Computed values

compound  space group  theory  result
Rb2Cr3Se4  Cm  r²SCAN  crystal density 4.17 g/cc; energy relative to competing phases 12 meV per atom; E_coh per atom 3.41 eV/atom
SrCaP  R3m  PBEsol  crystal density 2.38 g/cc; DOS at EF 0.59 per eV per atom
NbPdPt  Imm2  r²SCAN  crystal density 13.91 g/cc; energy relative to competing phases 23 meV per atom; E_coh per atom 6.01 eV/atom; DOS at EF 0.58 per eV per atom
Ca3Ru(CN)4  No. 160  r²SCAN+rVV10  crystal density 2.84 g/cc; energy relative to competing phases 184 meV per atom; E_coh per atom 5.86 eV/atom